- substrate-free Hf0.5Zr0.5O2 film with a thickness of 6 cation layers, cut parallel to the (001) plane of the polar Pca21 crystal, polar axis along c, alternating Hf and Zr planes, 2 H2O adsorbed on each surface and 1 H⁺ transferred from the positive to the negative surface per 26 Å² cell: PBEsol on r2SCAN+rVV10 geometries (remark: not checked against measurements; sensitive to the arrangement of H) vacuum level difference between the polar faces (positive minus negative) 0.48 eV